SevenNet-l3i5 (machine-learned potential) run on monoclinic Pt2AgAuGa4 (Pm) finished: bulk modulus K = 94 GPa